First-principles data

Q: What does r2SCAN+rVV10 give for FeNb3Se10 in Pm?
A: The μ0M is 0.092 T and the spin polarisation P(EF) is 40 %.

Q: What does r²SCAN give for inverse Heusler Fe2RhSi?
A: The μ0M is 1.24 T and the spin polarisation P(EF) is 32 %.

Task: estimate the r²SCAN result for Mn4Ir2GaSi in P-4m2.
Answer: μ0M 0.10 T and spin polarisation P(EF) 78 %

Task: estimate the r²SCAN result for Ce3Sn5 in Cmcm.
Answer: μ0M 0.18 T and spin polarisation P(EF) 29 %